bare Cu(111) versus amorphous SiO2 with 4.1 Si-CH3 per nm², initial uptake of tetrakis(ethylmethylamido)hafnium with no inhibitor, under 10 Pa of precursor | transition-state theory on optB88-vdW//r2SCAN+rVV10 (no better than guessing on published processes) (remark: r2SCAN+rVV10 missed its lab check on sticking probabilities; first steps on ideal surfaces, not a film's selectivity; one patch of a glass that a learned potential made; the slab may have a lower form; this approach missed its lab check on selectivity; uptake on Cu(111) may be too high; uptake on methylated SiO2 is rough) | log10 of the uptake rate on Cu(111) over that on methylated SiO2 (150 °C): 20.1 | log10 of the uptake rate on Cu(111) over that on methylated SiO2 (250 °C): 18.5 | log10 of the uptake rate on Cu(111) over that on methylated SiO2 (350 °C): 17.2